formula & case & functional & remark & result \\
\hline
Si (110) with a ZrNi2Si2 overlayer & - & r2SCAN with HSE06 band edges & this method failed its lab check & electron barrier 0.51 eV; hole barrier 0.61 eV \\
Sb(0001) on YF3(010) (β-YF3 structure) & - & r2SCAN+rVV10 with HSE06 band edges & - & electron barrier 3.95 eV \\
NiGe on BAs(001) & - & r2SCAN with HSE06 band edges & this method failed a lab check: a barrier's change between two contacts on one III–V crystal; this method failed a lab check: a barrier's change between two nitrides or other such compounds on Si or Ge & electron barrier 1.41 eV; hole barrier 0.35 eV \\
amorphous Nb0.9Sm0.1O1.75N0.44 on monolayer WSe2 & - & r2SCAN with hybrid band edges & a learned potential made the glass; this method failed its lab check; 4f levels left out & electron barrier -0.535 eV; hole barrier 2.703 eV \\
La-for-Ni substitution at the NiSi/Si interface, NiSi(100) ∥ Si(111) & 1.3·10¹⁴ at./cm² & HSE06 & another sort of site lies lower; an idealized interface; the same calculation in r2SCAN failed its lab check & electron barrier 0.37 eV; hole barrier 0.78 eV \\
Ti2AlC (0001) [P63/mmc]/ZnTe (110) [F-43m] & - & r2SCAN+rVV10 with HSE06 band edges & this method failed a lab check: a barrier's change between two metals on one substrate & electron barrier 0.77 eV; hole barrier 1.27 eV \\
amorphous La0.6Ga0.4O1.5/Si gate stack & - & r2SCAN with hybrid band edges & a learned potential made the glass; this method failed its lab check & electron barrier 1.257 eV; hole barrier 2.986 eV \\
GaN (000-1) with a TaB overlayer & - & r2SCAN with HSE06 band edges & this method failed its lab check & electron barrier -0.07 eV; hole barrier 3.22 eV \\
VGe2 on SiGe(001) & - & r2SCAN with HSE06 band edges & - & electron barrier 0.69 eV; hole barrier 0.35 eV \\
amorphous Si0.8B0.2O1.9/InGaAs2 gate stack & - & r2SCAN with hybrid band edges & a learned potential made the glass; this method failed its lab check & electron barrier 4.721 eV; hole barrier 4.878 eV \\
YGe on 6H-SiC(0001) & - & r2SCAN with HSE06 band edges & this method failed its lab check & electron barrier 0.98 eV; hole barrier 1.93 eV \\
P63/mmc Cd(0001) on P-1 In4Sn3O12(001) & - & r2SCAN+rVV10 with HSE06 band edges & this method failed a lab check: a barrier's change between two metals on one substrate & electron barrier -0.49 eV; hole barrier 3.27 eV \\
amorphous Ba0.6In0.4O1.2/4H-SiC gate stack & - & r2SCAN with hybrid band edges & a learned potential made the glass; this method failed a lab check: barrier for electrons & electron barrier -1.255 eV \\
AlAs (001) with an Y5Ge3 overlayer & - & r2SCAN with HSE06 band edges & this method failed its lab check & electron barrier 0.41 eV; hole barrier 1.58 eV \\
4H-SiC (000-1) with a HfGa3 overlayer & - & r2SCAN with HSE06 band edges & this method failed its lab check & electron barrier 2.02 eV; hole barrier 1.12 eV \\
Zr-terminated SrZrO3 (101) with a Re (0001) overlayer & - & r2SCAN+rVV10 with HSE06 band edges & - & electron barrier 1.98 eV \\